compound & space group & method & remark & highest optical phonon frequency at Γ [cm⁻¹] \\
\hline
TiPtS$_{3}$Te & No. 156 & r²SCAN+D3(BJ) & without LO-TO splitting & 343 \\